compound; symmetry; system; functional; result
As3SSc4; Cmmm, #65; ε_biax = +1% in the (001) plane; r2SCAN; lowest optical phonon at the zone centre (negative if imaginary) 115.2 cm⁻¹
ordered GaSb0.75P0.25; P-43m, #215; -; r2SCAN; lowest optical phonon at the zone centre (negative if imaginary) 64.20 cm⁻¹
F6MoSr; P312, #149; +1.6% equibiaxial strain in (11-20), other strain components zero; PBEsol; lowest optical phonon at the zone centre (negative if imaginary) -86.96 cm⁻¹
Ba2H7Mn; Cm, #8; -; PBEsol; lowest optical phonon at the zone centre (negative if imaginary) 65.51 cm⁻¹
GaNi2; I4/mcm, #140; at a pressure of 8 GPa; HSE06; lowest optical phonon at the zone centre (negative if imaginary) -30.79 cm⁻¹
BaBiSe3; C2/m; -; PET-OMat-S (machine-learned potential); lowest optical phonon at the zone centre (negative if imaginary) 28.97 cm⁻¹
diindium pentatelluride; C2/m, #12; +2.25% [010] uniaxial strain, lateral dimensions fixed; rVV10; lowest optical phonon at the zone centre (negative if imaginary) 30.26 cm⁻¹
ZrSeS; P2/m; -; r2SCAN+D3(BJ); lowest optical phonon at the zone centre (negative if imaginary) 68.23 cm⁻¹
AlGa2N2P; Imm2, #44; -; MACE-MPA-0 (machine-learned potential); lowest optical phonon at the zone centre (negative if imaginary) 129.2 cm⁻¹
As2BaTl2; R-3m, #166; -; PET-OMat-S (machine-learned potential); lowest optical phonon at the zone centre (negative if imaginary) 34.42 cm⁻¹
AgAuN4Te2; P-1, #2; +1.5% [010] uniaxial strain, lateral dimensions fixed; r2SCAN+D3(BJ); lowest optical phonon at the zone centre (negative if imaginary) 36.16 cm⁻¹
Al2O5Zn2; Ima2, #46; -; r2SCAN; "lowest optical phonon at the zone centre (negative if imaginary) -90.28 cm⁻¹; mean electronic relative permittivity 3.623; long-wavelength refractive index (mean over directions) 1.903"